Co at the (10-11)[1-210] symmetric tilt boundary in hexagonal close-packed Ru, solute in place of Ru, solute density per area 7.6 nm⁻² | r2SCAN | minimum Co-Ru internuclear distance 2.45 Å | minimum Co-Co distance 2.70 Å | net atomic charge of the Co solute from Bader analysis 0.16 e | segregation-induced normal expansion of the grain boundary, relative to the undecorated boundary -0.20 Å